r²SCAN predicts that LiY3Ga [Cmcm, no. 63] has a magnetization M of 0.00 μB per atom.
HSE06 gives BaCd2O3 [Immm, no. 71] a magnetization M of 0.00 μB per atom.
r²SCAN gives Fe2Co3Ge [P-3m1, no. 164] a magnetization M of 1.83 μB per atom.
r²SCAN+rVV10 gives hexagonal Rb2GeF6 [P63mc, no. 186] a magnetization M of 0.00 μB per atom.
r²SCAN gives Ca3MoO6 [Cmc21, no. 36] a magnetization M of 0.00 μB per atom.
r²SCAN+U gives Zn9Mn3(PO4)8 [P-1, no. 2] (remark: the magnetic order is undecided) a magnetization M of 0.10 μB per atom.
r²SCAN+rVV10 gives CaPd6Sn4 [P-6m2, no. 187] a magnetization M of 0.00 μB per atom.
r²SCAN predicts that W2Si [Fddd, no. 70] has a magnetization M of 0.00 μB per atom.
r²SCAN predicts that RbNbS3 [Cmc21, no. 36] has a magnetization M of 0.00 μB per atom.
r²SCAN0 gives Mg2CdO3 [Immm, no. 71] a magnetization M of 0.00 μB per atom.
HSE06 predicts that Sc3Ga5O12 [Ia-3d, no. 230] has a magnetization M of 0.00 μB per atom.
r²SCAN+rVV10 gives Ga4Bi3As [P-43m, no. 215] a magnetization M of 0.00 μB per atom.
HSE06 predicts that Ba2GeTe4 [P21/m, no. 11] has a magnetization M of 0.00 μB per atom.
r²SCAN predicts that Nd2Ni2Cl [P63/mmc, no. 194] (remark: 4f moments left out; the magnetic order is undecided) has a magnetization M of 0.00 μB per atom.
r²SCAN gives V3Sb [Pm-3m, no. 221] a magnetization M of 0.00 μB per atom.
r²SCAN predicts that Y5Ru2 [C2/c] has a magnetization M of 0.00 μB per atom.
r²SCAN gives Li3MgNi4O8 [R-3m, no. 166] a magnetization M of 0.31 μB per atom.
HSE06 gives monoclinic GaAlO3 a magnetization M of 0.00 μB per atom.
r²SCAN gives LiBaP [P63/mmc, no. 194] a magnetization M of 0.00 μB per atom.
r²SCAN gives Nd2RhAg [P21/m, no. 11] (remark: 4f moments left out) a magnetization M of 0.00 μB per atom.
r²SCAN gives Cu2InGaS4 [I-4] a magnetization M of 0.00 μB per atom.
r²SCAN gives tetragonal TlInTe2 [I4/mcm, no. 140] a magnetization M of 0.00 μB per atom.
r²SCAN+rVV10 predicts that Ba2InPb [Amm2, no. 38] (remark: the magnetic order is undecided) has a magnetization M of 0.12 μB per atom.
r²SCAN gives Li2RuO3 [C2/m, no. 12] (remark: the magnetic order is undecided) a magnetization M of 0.00 μB per atom.